Calculated properties

Q: What does PBEsol (partly with r2SCAN force constants) + T-matrix and Boltzmann transport give for a Mg(Hf) center in baddeleyite-type hafnium dioxide (-2 charge state, 1 × 10²⁰ defects per cm³, excluding scattering by free carriers, isotropic average) (remark: the same calculation in r2SCAN missed its lab check on dopants that give free carriers; the defect's scattering is probably a little low; the host's anharmonic force constants fit less well than usual)?
A: The phonon thermal conductivity kph at room temperature for a Casimir length of 20 nm is 4.70 W m⁻¹ K⁻¹, the phonon thermal conductivity kph at room temperature for a Casimir length of 100 nm is 7.05 W m⁻¹ K⁻¹ and the phonon thermal conductivity kph at room temperature for a Casimir length of 1000 nm is 9.70 W m⁻¹ K⁻¹.

Task: estimate the CCSD(T)//PBE0-D3(BJ) result for the gas-phase reaction AlMe2(OiPr) + H2O → AlMe(OH)(OiPr) + CH4 (remark: not checked against measurements; the reactants first form a complex; the barrier from the reactants' complex may be much higher).
Answer: Δ‡H (one step, 298 K, from separated reactants) -2.4 kJ mol⁻¹

Q: What does r2SCAN meta-GGA give for an O atom (bonded to 1 Ga and 2 Zn; to 2 Ga and 2 Zn without the defect; 3.12 Å from the defect) at an O vacancy (charge 0; the missing O was bonded to 1 In, 1 Ga and 2 Zn; nearest metals Ga at 1.8 Å, In at 2.3 Å, Zn at 2.5 Å, Zn at 2.5 Å and Zn at 3.2 Å) in InGaZnO4 with an amorphous structure (remark: such values missed their lab check; a learned potential made the glass)?
A: The electric quadrupole coupling constant C_Q of the O-17 nucleus is -3.96 MHz and the electric-field-gradient (EFG) asymmetry η is 0.88.

Q: What does r2SCAN with spin–orbit coupling + Boltzmann transport with a constant mean free path give for molybdenum(IV) telluride (P21/m, no. 11) (r²SCAN meta-GGA geometry, axes labelled c, a, b from longest to shortest) (remark: the same calculation in r2SCAN missed its lab check; without dispersion, so weakly bound layers or chains may lie too far apart; its Fermi surface is small, so slight doping could change this greatly; so anisotropic that a polycrystal's value can lie far from the mean)?
A: The direction-averaged initial slope dρ_H/dB of the ordinary Hall resistivity at 295 K (negative if electron-like) is -48.7 ×10⁻¹⁰ m³/C.

Q: What does HSE06 hybrid DFT give for a W(i) center in diamond cubic elemental silicon (remark: a lower state may be missing; this method missed its lab check on levels)?
A: The emission linewidth at room temperature for electron capture by the +1 charge state is 0.18 eV.

Q: What does HSE06 hybrid DFT give for a peroxide O-O dimer (self-trapped holes, defect charge +2) in amorphous In-Ga-O (3:1 In:Ga) (on atoms within a few Å of an O site at the VBM, initially bonded to Ga (2.03 Å), In (2.08 Å) and In (2.08 Å)) (remark: a learned potential made the glass; not checked against measurements, and a related check on crystals missed; one site in one model)?
A: The E_CBM - E(2+/0) is 1.17 eV and the E(2+/0) - E_VBM is 1.08 eV.

Q: What does DFT (PBEsol) give for ZrO2:Sb (Pca2₁, 12.5% cation-site substitution, 3.12% of O sites vacant for charge balance) (no applied stress, one quasirandom Zr28Sb4O62 supercell, single-domain homogeneous reversal, Pbcm-mediated, O crossing from one side of the cation planes to the other) (remark: the same calculation in r2SCAN+rVV10 missed its lab check; real films switch at far lower fields)?
A: The intrinsic coercive field from max. dE/dP along the path, forward switching is 13.9 MV/cm and the homogeneous-switching coercive field from the path's steepest slope, backward is 12.7 MV/cm.

Task: estimate the transition-state theory on ωB97M-V//PBE0-D3(BJ) result for the gas-phase reaction GaMe2(StBu) → GaMe2(SH) + Me2C=CH2 (remark: not checked against measurements).
Answer: lg(k∞/s⁻¹) at T = 200 °C -12.6, lg(k∞/s⁻¹) at T = 300 °C -7.9 and lg(k∞/s⁻¹) at T = 400 °C -4.5